{"compound": "SiO2(101) (α-cristobalite, single SiOH: 4.9 nm⁻²)", "system": "C atom (in C8H17CoN2; bonded to 3 H and C; C-C 1.50 Å) of the adsorbed product of the step O-H* + Co(iPr-amd)2 → O-Co(iPr-amd)* + HiPr-amd (iPr-amd = N,N'-diisopropylacetamidinato), surface coverage 0.61 nm⁻²", "method": "PBEsol ΔSCF on r2SCAN+rVV10 geometries", "remark": "its lab check passed, but had no case like this; the product may have lower forms", "C 1s core ionization energy (relative to the vacuum level of the surface with no adsorbate, calibrated using one experimental peak) [eV]": 290.90}